First-principles data

With r2SCAN+U+rVV10 shifted to the HSE06 gap, we obtain for CsBiFeCl6 (space group C2) a long-wavelength limit of the optical refractive index n_∞ of 1.79, an electronic part of the relative permittivity (ε_el) of 3.21, a n(589 nm) of 1.84, a Δn (long-wavelength limit) of 0.039, a birefringence Δn at 589 nm of 0.046 and a V-number of 24.

With r2SCAN, we obtain for Ta2WMo2Si3 (space group Ibam) a ΔH_f of -0.5 eV/atom.